{"formula": "WTi2", "sg": "#139", "case": "-0.75% (001) biaxial strain", "xc": "PET-OMAD-S (machine-learned potential)", "energy relative to the unstrained cell [meV/atom]": 0.661, "mean in-plane stress, positive in tension [GPa]": -0.895}
{"formula": "In3GaO6", "sg": "#146", "case": "+2% (0001) biaxial strain, out-of-plane dimension fixed", "xc": "MACE-MPA-0 (machine-learned potential)", "energy relative to the unstrained cell [meV/atom]": 11.90, "mean in-plane stress, positive in tension [GPa]": 7.406}
{"formula": "In5P3As2", "sg": "#8", "case": "uniaxial strain ∥ [010]: -1.2%", "xc": "r²SCAN", "energy relative to the unstrained cell [meV/atom]": 1.069, "uniaxial stress, positive in tension [GPa]": -1.069}
{"formula": "B2O3", "sg": "R-3c", "case": "+1% biaxial strain in the (0001) plane", "xc": "rev-vdW-DF2", "energy relative to the unstrained cell [meV/atom]": 1.819, "mean in-plane stress, positive in tension [GPa]": 3.281}
{"formula": "cubic perovskite SrNbO3", "sg": "Pm-3m", "case": "+2.4% uniaxial strain along [111]", "xc": "GGA-PBEsol", "energy relative to the unstrained cell [meV/atom]": 3.426, "uniaxial stress, positive in tension [GPa]": 3.728}
{"formula": "SnSSe", "sg": "#186", "case": "+0.8% (0001) biaxial strain", "xc": "PBE+D3(BJ)", "energy relative to the unstrained cell [meV/atom]": 1.190, "mean in-plane stress, positive in tension [GPa]": 1.012}
{"formula": "Sr2GaTaO6 (strontium gallium tantalate)", "sg": "#87", "case": "uniaxial strain ∥ [001]: -3%", "xc": "GGA-PBE", "energy relative to the unstrained cell [meV/atom]": 7.458, "uniaxial stress, positive in tension [GPa]": -6.614}
{"formula": "CoNi4Cu5", "sg": "#187", "case": "+1.5% (0001) biaxial strain", "xc": "PET-OMat-S (machine-learned potential)", "energy relative to the unstrained cell [meV/atom]": 5.466, "mean in-plane stress, positive in tension [GPa]": 4.940}
{"formula": "rock-salt sodium iodide", "case": "+1% (111) biaxial strain", "xc": "PET-OMAD-S+D3(BJ) (machine-learned potential)", "energy relative to the unstrained cell [meV/atom]": 0.504, "mean in-plane stress, positive in tension [GPa]": 0.269}
{"formula": "InGa3Se2S2", "sg": "#156", "case": "uniaxial strain ∥ [11-20]: +1%", "xc": "PET-OMAD-S+D3(BJ) (machine-learned potential)", "energy relative to the unstrained cell [meV/atom]": 0.501, "uniaxial stress, positive in tension [GPa]": 0.747}
{"formula": "CoNi2Si6", "sg": "#139", "case": "+0.5% (110) biaxial strain", "xc": "SevenNet-l3i5 (machine-learned potential)", "energy relative to the unstrained cell [meV/atom]": 0.200, "mean in-plane stress, positive in tension [GPa]": 0.493}
{"formula": "Cu7In3", "sg": "C2", "case": "+2% uniaxial strain along [010]", "xc": "PET-OMAD-S (machine-learned potential)", "energy relative to the unstrained cell [meV/atom]": 1.331, "uniaxial stress, positive in tension [GPa]": 1.577}
{"formula": "CoNiSi2", "sg": "#26", "case": "+3% (010) biaxial strain", "xc": "GFN1-xTB (tight binding)", "energy relative to the unstrained cell [meV/atom]": 14.42, "mean in-plane stress, positive in tension [GPa]": 5.174}
{"formula": "TiSnSe4", "sg": "P3m1", "case": "+2% biaxial strain in the (0001) plane", "xc": "PET-MAD-S 1.6+D3(BJ) (machine-learned potential)", "energy relative to the unstrained cell [meV/atom]": 8.155, "mean in-plane stress, positive in tension [GPa]": 2.553}
{"formula": "Ce3ZrO8", "sg": "#15", "case": "+2.4% (010) biaxial strain", "xc": "PET-OMat-S (machine-learned potential)", "energy relative to the unstrained cell [meV/atom]": 14.72, "mean in-plane stress, positive in tension [GPa]": 6.933}
{"formula": "LaBiO3", "sg": "#161", "case": "uniaxial strain ∥ [0001]: +2%", "xc": "GGA-PBEsol", "energy relative to the unstrained cell [meV/atom]": 0.738, "uniaxial stress, positive in tension [GPa]": 0.895}
{"formula": "GeSi3", "sg": "#8", "case": "+1% uniaxial deformation along [100], cell otherwise fixed", "xc": "SevenNet-l3i5 (machine-learned potential)", "energy relative to the unstrained cell [meV/atom]": 0.968, "uniaxial stress, positive in tension [GPa]": 1.446}
{"formula": "W2MoO9", "sg": "#65", "case": "-2.25% (001) biaxial strain, out-of-plane dimension fixed", "xc": "r²SCAN", "energy relative to the unstrained cell [meV/atom]": 24.71, "mean in-plane stress, positive in tension [GPa]": -11.88}
{"formula": "FeCoPt", "sg": "C2/m", "case": "+3% biaxial strain in the (100) plane, other dimensions held", "xc": "MACE-MPA-0 (machine-learned potential)", "energy relative to the unstrained cell [meV/atom]": 31.65, "mean in-plane stress, positive in tension [GPa]": 11.84}
{"formula": "InGaAl2Sb4", "sg": "P3m1", "case": "-2% biaxial strain in the (0001) plane", "xc": "GGA-PBEsol", "energy relative to the unstrained cell [meV/atom]": 8.534, "mean in-plane stress, positive in tension [GPa]": -2.313}
{"formula": "In3GaAl2N6", "sg": "P3m1", "case": "+1.6% uniaxial strain along [11-20], other dimensions held", "xc": "GGA-PBE", "energy relative to the unstrained cell [meV/atom]": 2.452, "uniaxial stress, positive in tension [GPa]": 3.765}
{"formula": "Ti4TaW3C4", "sg": "#8", "case": "+3% (001) biaxial strain, out-of-plane dimension fixed", "xc": "PET-MAD-S 1.6 (machine-learned potential)", "energy relative to the unstrained cell [meV/atom]": 34.44, "mean in-plane stress, positive in tension [GPa]": 13.50}
{"formula": "GeSi11", "sg": "Pmm2", "case": "+3% uniaxial strain along [010]", "xc": "GGA-PBEsol", "energy relative to the unstrained cell [meV/atom]": 8.579, "uniaxial stress, positive in tension [GPa]": 4.405}
{"formula": "TaNbO5", "sg": "#10", "case": "-1.5% (100) biaxial strain", "xc": "GGA-PBEsol", "energy relative to the unstrained cell [meV/atom]": 2.560, "mean in-plane stress, positive in tension [GPa]": -1.241}